cyclo[C(C(C)(CH3))CHCHC(CH2)CHCH]* + O* → cyclo[C(C(C)(CH2))CHCHC(CH2)CHCH]* + OH* on Ru(0001) by harmonic transition-state theory on optB88-vdW//rev-vdW-DF2 (remark: the same calculation in rev-vdW-DF2 missed its lab check on barriers; the barrier may be too low, as DFT didn't follow the whole path) -> log10 of the forward rate constant in s⁻¹ (200 °C, per site at unit coverages) -2.3, log10 of the forward rate constant in s⁻¹ (300 °C, per site at unit coverages) 0.4, log10 of the forward rate constant in s⁻¹ (400 °C, per site at unit coverages) 2.3, log10 of the backward rate constant in s⁻¹ (300 °C, per site at unit coverages) 7.3
monoclinic (P21/c) HfO2 with Y on 6.25% of the cation sites and compensating vacancies on 1.56% of the O sites, clamped to the polar phase's (001) plane at -2% biaxial strain, in its own lowest orientation, one quasi-random Hf30Y2O63 cell by r²SCAN+rVV10 (remark: not checked against measurements) -> shortest edge of the pseudocubic cell 4.934 Å, middle edge of the pseudocubic cell 5.140 Å, longest edge of the pseudocubic cell 5.347 Å
hydroxylated α-Al2O3(0001) (15.3 bridging OH/nm²), Al atom (in C2H6Al; bonded to 2 C, and to 2 O of the surface) of the adsorbed product of the step O-SiMe3* + Al2Me6 → O-Al2Me5* + SiMe4 (earlier: SiMe3(NMe2) binds at O-H and loses NMe2 as HNMe2), coverage 0.73 per nm² by PBEsol ΔSCF on r²SCAN+rVV10 geometries (remark: its lab check passed, but had no case like this; the product may have lower forms) -> core-level Al 2p3/2 binding-energy shift (relative to the substrate's own line) -0.02 eV
Al(CH3)2F adsorbed on Rh(211) by RPBE//rev-vdW-DF2 (remark: the same calculation in rev-vdW-DF2 missed its lab check on binding energies; some starts fell apart, so it may be short-lived) -> harmonic free energy of adsorption at 10 Pa (200 °C) 0.02 eV, harmonic free energy of adsorption at 10 Pa (300 °C) 0.29 eV, harmonic free energy of adsorption at 10 Pa (400 °C) 0.55 eV
Rh-site Al at a CsCl-type RhAl asymmetrical GB (Σ75, (3 -4 0)/(2 -11 10), 52.2°), lowest arrangement found, 6.01 antisite atoms per nm² by PBEsol (remark: not checked against measurements) -> segregation energy from a substitutional site in bulk RhAl (negative if bound) (mean per antisite atom) -1.85 eV
gas-phase ion-pair formation e⁻ + MoCl4(NMe2) → MoCl4⁻ + NMe2⁺ + e⁻ by B2GP-PLYP-D3(BJ)//ωB97X-D3(BJ) (remark: not checked against measurements; spin-contaminated; a ground state's spin is unsure; the ion is taken intact, though it has a lower isomer) -> thermochemical threshold energy at 0 K 8.02 eV
reactant complex of the gas-phase abstraction Ru(CH2CHCHCH2)(PhEt) + OH → Ru(cyclo[C(CHCH3)CHCHCHCHCH])(CH2CHCHCH2) + H2O, doublet; PhEt: ethylbenzene by ωB97X-V -> Ru-O distance (additional bond between the two reactants) 1.94 Å, Ru-O Mayer bond order (additional bond between the two reactants) 0.79, total Hirshfeld charge on the first reactant's atoms 0.29 e, net spin population on the first reactant's atoms 0.98
Nd-doped m-ZrO2 (P21/c), 12.5 cat% Nd, with 3.12% compensating O vacancies, stress-free, one quasi-random Zr28Nd4O62 cell by r²SCAN+rVV10 -> mean static permittivity (at fixed strain) 20.2, lowest principal static permittivity (at fixed strain) 17.2, middle principal static permittivity (at fixed strain) 20.9, highest principal static permittivity (at fixed strain) 22.4
gaseous GeMe2(OMe)2, name: dimethoxydimethylgermane by B2GP-PLYP-D3(BJ)//ωB97X-D3(BJ) (remark: not checked against measurements) -> vertical ionization energy 9.82 eV, adiabatic ionization energy 9.11 eV
bixbyite In2O3 (space group #206), interstitial chlorine atom (Cl(i)), with the pure elements as reservoirs by r²SCAN with HSE06 band edges (remark: a lower state may be missing; not checked against measurements) -> formation energy with Fermi level in mid gap 3.30 eV, most stable charge with Fermi level in mid gap 1 e
C2H4 adsorbate on a clean TiSi2(001) substrate (C54 phase), coverage 0.64 per nm², intact by rev-vdW-DF2 (remark: the thin slab distorts; the surface is metastable, as it has a lower form) -> shortest bond from adsorbate C to surface Si 1.97 Å
gas-phase reaction SnMe3(OtBu) → SnMe3(OH) + Me2C=CH2 by transition-state theory on CCSD(T)//PBE0-D3(BJ) (remark: not checked against measurements) -> log10 of the high-pressure rate constant in s⁻¹ (200 °C) -14.3, log10 of the high-pressure rate constant in s⁻¹ (300 °C) -9.4, log10 of the high-pressure rate constant in s⁻¹ (400 °C) -5.9